| Compound | System | Theory | Remark | Result |
|---|---|---|---|---|
| vanadium on W's site beside O on Se's site in free-standing monolayer 2H-WSe2 | - | HSE06 | such sites, shapes and spins missed their lab check | μ_spin, net, at charge +1 2 Bohr magnetons; nearest-neighbor V–O distance in charge state +1 2.01 Å; net Bader charge of V in the +1 charge state 1.41 e; nearest-neighbor O–V distance in charge state +1 2.01 Å; net Bader charge of O in the +1 charge state -1.18 e; μ_spin, net, at charge 0 1 Bohr magnetons |
| Ga on Al's site near the interface of amorphous Al2O3 on amorphous InGaZnO4 | 5.1 Å into the amorphous Al2O3 from interface 1, at a site bonded to 5 O | HSE06 | one site in one model | spin-only total magnetic moment of the supercell, charge state 0 0.00 Bohr magnetons; shortest bond length of the Ga atom, to O, charge state 0 1.839 Å; net atomic charge on the Ga atom from IAO population analysis, charge state 0 1.15 e |
| one Br atom on free-standing monolayer h-BN with a divacancy | at the penetration transition state | HSE06-D3(BJ) on r2SCAN+rVV10 geometries | bonds of the sheet break open | total spin moment Ms 1 Bohr magnetons; theoretical band gap at Γ for a periodic sheet of 70 atoms 1.70 eV |
| O vacancy with 2 N in place of 2 O beside it near the interface of amorphous Al2O3 on bixbyite In2O3(001) | a-Al2O3 side of interface 1, d = 0.1 Å | HSE06 | one site in one model | spin-only total magnetic moment of the supercell, charge state +1 1 Bohr magnetons; maximum Hirshfeld spin moment on a single atom (N), charge state +1 0.78 Bohr magnetons |
| Mo-site Zn in free-standing 2H-MoS2 single layer | - | HSE06 | such sites, shapes and spins missed their lab check | μ_spin, net, at charge +1 1 Bohr magnetons; nearest-neighbor Zn–S distance in charge state +1 2.50 Å; net Bader charge of Zn in the +1 charge state 0.97 e; nearest-neighbor Zn–S distance in charge state 0 2.48 Å; net Bader charge of Zn in the 0 charge state 0.98 e; nearest-neighbor Zn–S distance in charge state -1 2.49 Å |
| Se substituting for Pt in free-standing monolayer 1T-PtSe2 | - | HSE06 | such sites, shapes and spins missed their lab check | μ_spin, net, at charge +1 1 Bohr magnetons; μ_spin, net, at charge 0 0.0 Bohr magnetons |
| O-vacancy defect near the interface of an amorphous SiO2 film on amorphous InGaZnO4 (model #2) | a-SiO2 side, 3.0 Å from interface 2, site with 2 Si nearest neighbors | HSE06 | one site in one model | spin-only total magnetic moment of the supercell, charge state +1 1 Bohr magnetons; nearest Si–Si spacing across the vacancy for q = +1 2.93 Å; maximum Hirshfeld spin moment on a single atom (Si), charge state +1 0.57 Bohr magnetons |
| near-interfacial V_O defect containing 2 added H atoms, a-Al2O3 on a-InGaZn4O7 | a-InGaZn4O7 side of interface 1, d = 2.2 Å | HSE06 | one site in one model | spin-only total magnetic moment of the supercell, charge state +1 1 Bohr magnetons; maximum Hirshfeld spin moment on a single atom (Zn), charge state +1 0.19 Bohr magnetons |
| hydrogen interstitial close to the amorphous HfO2/amorphous In3GaZn2O8 interface | 3.0 Å from interface 1 in a-In3GaZn2O8, bonded to 1 O for q = +1 and to 1 Hf + 1 Zn for q = -1 | HSE06 | one site in one model | spin-only total magnetic moment of the supercell, charge state +1 0.00 Bohr magnetons; shortest bond length of the H atom, to O, charge state +1 1.006 Å; net atomic charge on the H atom from IAO population analysis, charge state +1 0.36 e |
| Si dangling bond back-bonded to three C atoms near the interface of SiO2 on the polar faces of 4H-SiC (model 3) | 0.7 Å deep in 4H-SiC, interface 1, Si-face (0001) 4H-SiC/SiO2 | HSE06 | one site in one model | spin-only total magnetic moment of the supercell, charge state 0 1 Bohr magnetons; shortest bond length of the Si atom, to C, charge state 0 1.889 Å; net atomic charge on the Si atom from IAO population analysis, charge state 0 0.74 e; maximum Hirshfeld spin moment on a single atom (Si), charge state 0 0.60 Bohr magnetons |
| O vacancy near the interface of an amorphous HfO2 layer on a MoS2 monolayer | a-HfO2 side, 5.2 Å from interface 1, site with 4 Hf nearest neighbors | HSE06+D3(BJ) | one site in one model | spin-only total magnetic moment of the supercell, charge state +1 1 Bohr magnetons; nearest Hf–Hf spacing across the vacancy for q = +1 3.34 Å; maximum Hirshfeld spin moment on a single atom (Hf), charge state +1 0.24 Bohr magnetons |
| interstitial H near the interface of amorphous HfO2 on amorphous In2O3 | 1.7 Å into the amorphous In2O3 from interface 2, bonded to 1 O at charge +1, bonded to 2 In at charge -1 | HSE06 | one site in one model | spin-only total magnetic moment of the supercell, charge state -1 0.00 Bohr magnetons; shortest bond length of the H atom, to In, charge state -1 1.743 Å; net atomic charge on the H atom from IAO population analysis, charge state -1 -0.17 e |
| Ga dangling bond (backed by three N) with added H near the interface of SiO2 on GaN(1-100) | 0.6 Å from interface 1 on the GaN side | HSE06 | one site in one model; the passivant doesn't stay bonded at the defect; the defect moves or rebonds away from this site | spin-only total magnetic moment of the supercell, charge state +1 1 Bohr magnetons; maximum Hirshfeld spin moment on a single atom (Ga), charge state +1 0.53 Bohr magnetons |
| regular silicon-silicon bond with extra hydrogen close to the interface between SiO2 and Si(001) (model 2) | 1.9 Å deep in Si, measured from interface 1 | HSE06 | one site in one model | spin-only total magnetic moment of the supercell, charge state +1 0.00 Bohr magnetons; shortest bond length of the H atom, to Si, charge state +1 1.63 Å; net atomic charge on the H atom from IAO population analysis, charge state +1 -0.19 e |
| h-BN (monolayer, free-standing), defect: O_B | - | HSE06 | the same atoms are lower as another defect; such sites, shapes and spins missed their lab check | μ_spin, net, at charge +1 0.0 Bohr magnetons; nearest-neighbor O–N distance in charge state +1 1.49 Å; net Bader charge of O in the +1 charge state -0.26 e; μ_spin, net, at charge 0 1 Bohr magnetons; nearest-neighbor O–N distance in charge state 0 1.43 Å; net Bader charge of O in the 0 charge state -0.38 e |
| P_S in a puckered SnS single layer without substrate | - | HSE06 | such sites, shapes and spins missed their lab check | μ_spin, net, at charge +2 1 Bohr magnetons; nearest-neighbor P–S distance in charge state +2 2.11 Å; net Bader charge of P in the +2 charge state -0.23 e; μ_spin, net, at charge +1 0.0 Bohr magnetons; nearest-neighbor P–S distance in charge state +1 2.17 Å; net Bader charge of P in the +1 charge state -0.48 e |
| hydrogen interstitial close to the amorphous HfO2/amorphous InGaZn4O7 interface | 0.5 Å deep in the amorphous InGaZn4O7 measured from interface #2, number of bonds: 1 to O for charge +1 e, 2 to Zn for charge -1 e | HSE06 | one site in one model | spin-only total magnetic moment of the supercell, charge state +1 0.00 Bohr magnetons; shortest bond length of the H atom, to O, charge state +1 0.963 Å; net atomic charge on the H atom from IAO population analysis, charge state +1 0.38 e |
| interstitial H near the interface of amorphous HfO2 on amorphous InGa3Zn2O8 | 6.0 Å into the amorphous HfO2 from interface 2, bonded to 1 O at charge +1, bonded to 2 Hf at charge -1 | HSE06 | one site in one model | spin-only total magnetic moment of the supercell, charge state 0 1 Bohr magnetons; shortest bond length of the H atom, to Hf, charge state 0 2.309 Å; net atomic charge on the H atom from IAO population analysis, charge state 0 0.02 e; maximum Hirshfeld spin moment on a single atom (H), charge state 0 0.41 Bohr magnetons |
| V_O–N complex near the a-Al2O3/a-InGa3Zn2O8 interface | a-InGa3Zn2O8 side of interface 1, d = 0.3 Å | HSE06 | one site in one model | spin-only total magnetic moment of the supercell, charge state 0 1 Bohr magnetons; shortest bond length of the N atom, to Ga, charge state 0 1.893 Å; net atomic charge on the N atom from IAO population analysis, charge state 0 -0.86 e; maximum Hirshfeld spin moment on a single atom (N), charge state 0 0.77 Bohr magnetons |
| an O vacancy near the interface of Al2O3 on GaN(0001) | 2.7 Å into the amorphous Al2O3 from interface 1, the Ga face, (0001), of GaN against Al2O3, at a site bonded to 3 Al | HSE06 | one site in one model | spin-only total magnetic moment of the supercell, charge state 0 0.00 Bohr magnetons; nearest Al–Al spacing across the vacancy for q = 0 2.58 Å |
| Si vacancy with added 2 H near the interface of HfO2/SiO2 on Si0.75Ge0.25(001) strained to Si | d = 3.1 Å into Si0.75Ge0.25, measured from interface 1 (SiO2 on the upper (001) face of Si0.75Ge0.25) | HSE06 | one site in one model | spin-only total magnetic moment of the supercell, charge state 0 0.00 Bohr magnetons |
| an O vacancy near the interface of amorphous Al2O3 on amorphous In3GaZn2O8 | 4.2 Å into the amorphous In3GaZn2O8 from interface 2, at a site bonded to 3 In | HSE06 | one site in one model | spin-only total magnetic moment of the supercell, charge state 0 0.00 Bohr magnetons; nearest In–In spacing across the vacancy for q = 0 3.03 Å |
| Si dangling bond (backed by two O and one Si) with added H near the interface of SiO2 on Si0.75Ge0.25(110) strained to Si | a-SiO2 side of interface 1, d = 1.4 Å | HSE06 | one site in one model | spin-only total magnetic moment of the supercell, charge state 0 0.00 Bohr magnetons |
| Zr on Se's site in free-standing monolayer 1T-ZrSe2 | - | HSE06 | the same atoms are lower as another defect; the spin is unsure; such sites, shapes and spins missed their lab check | μ_spin, net, at charge +2 2 Bohr magnetons |
| V_O–H complex near the a-Al2O3/a-SiO2 interface | a-Al2O3 side of interface 1, d = 1.2 Å | HSE06 | one site in one model; the passivant doesn't stay bonded at the defect; its depth differs with its charge | spin-only total magnetic moment of the supercell, charge state +2 1 Bohr magnetons; shortest bond length of the H atom, to O, charge state +2 1.005 Å; net atomic charge on the H atom from IAO population analysis, charge state +2 0.39 e; maximum Hirshfeld spin moment on a single atom (Al), charge state +2 0.33 Bohr magnetons |